DFT results

## monoclinic Cs$_{2}$AcLaSeS$_{3}$ (Pm, #6)
PBEsol results
V/N: 33.5 Å3/atom